* bare α-Al2O3 (0001) substrate, Cl atom (bonded to Ta; Cl-Ta 2.44 Å) of intact adsorbed TaCl5, coverage 0.73 per nm²: HSE06 ΔSCF on r2SCAN+rVV10 geometries (remark: not checked against measurements) ΔEb(Cl 2p3/2) relative to the Ta-bound Cl site in an isolated TaCl5 molecule (2.27 Å from its non-H neighbor) -3.42 eV
* zinc-blende SiGe, point defect Ta_{Si}, an ordered alloy, net spin 1 μB at charge 0 and 2 μB at charge -1: HISS (remark: this method missed its lab check) charge-state transition level (-1/0) referenced to the VBM 0.82 eV, charge-state transition level (-1/0) under the CBM 0.53 eV
* pseudomorphic Os film on Al(111): rev-vdW-DF2 (remark: the same calculation in r2SCAN+rVV10 missed its lab check on wetting) differential formation energy per atom of monolayer 1, unstrained bulk metal reference (wetting if negative) 0.83 eV, layer 2 addition energy per atom, relative to the equilibrium bulk metal 0.32 eV, layer 3 addition energy per atom, relative to the equilibrium bulk metal -0.12 eV, Δγ for the first monolayer, bulk-metal reference 1.88 J/m^2, per-atom atomization energy of the first adsorbed monolayer, to free atoms and the bare substrate 7.88 eV, E_buried − E_overlayer per film atom, for the first monolayer under the top substrate layer -1.16 eV
* bare ruthenium(0001), reaction CoCp(CO)2 → Co(C5H5)(CO)* + CO* (CoCp(CO)2 = dicarbonyl(cyclopentadienyl)cobalt) at a full inhibitor layer of butanethiol (bound by BuSH → C4H9S* + ½ H2; 5.7 per nm²), less one molecule per cell,, 1.57 nm² cell: rev-vdW-DF2//r2SCAN+rVV10 (remark: not checked against measurements; its electronic state is in doubt; the inhibitors move aside, over an unknown barrier; the top may be a constrained point on the way into the layer) ΔE‡ relative to the separated reactants 0.94 eV
* Ir(111) slab with a p(2×2) array of O adatoms in threefold fcc positions (¼ monolayer), surface O atom (bonded to N of the adsorbate; 1.9 Å above the adsorbate-free surface's top heavy atom) beside reacted NF3 (split into NO (with O from the slab, with no bond to the surface) and 3 × F (on Ir)), coverage 0.98 per nm²: r2SCAN+rVV10 (remark: other products may be lower) surface–adsorbate O–N bond length 1.10 angstrom
* cleavage of the Nb(NH2)3–NH2 bond in gas-phase Nb(NH2)4: ωB97M-V//ωB97X-D3(BJ) (remark: not checked against measurements) bond strength (BDE, 0 K) 3.97 eV
* 4H-SiC(000-1) with bilayer-height steps and H termination away from the reaction site, reaction C3H8(g) → CH(CH3)2* + H* (dissociative adsorption; CH(CH3)2 goes to the Si atom and H to the C atom) at an atom of a step's edge and the lower terrace's nearest (bare Si and bare C), 2.62 nm² cell: r2SCAN+rVV10 (remark: this method missed its lab check on barriers) activation barrier relative to the adsorbed state 0.69 eV, ΔETS with reactants at infinite separation as reference 0.36 eV, activation energy for the back reaction 2.92 eV, overall kinetic barrier (largest cumulative energy climb between any state and a later one) 0.69 eV
* second transition state in the aqueous oxidation of the Si-Si bond of SiH2F-SiH3 (a cluster model of silicon) by HO2⁻, 3 further explicit waters, etchant at 1 mol/L, multistep oxidation; at this point: Si-O forms and Si-O breaks: ωB97M-V/SMD//B3LYP-D4 Wiberg bond order between the central Si and the leaving Si 0.95, central Si atomic charge (IAO) 0.86 e, IAO atomic charge on the departing Si atom 0.46 e, Wiberg bond index of the forming Si–O bond 0.04